Simulation summary

Crystal; Method; Remark; Initial-state Hf-H bond length for the ligand that is lost [Å]; Summed Wiberg-Mayer bond order to the departing ligand; Relaxed force constant of the breaking bond [N/m]; q_Bader(leaving ligand) in the reactant [e]; De to unrelaxed fragments [kJ/mol]
gas-phase reaction HfH → Hf + H; PBE0-D3(BJ); spin-orbit coupling is treated only roughly; 1.816; 0.90; 167; -0.56; 262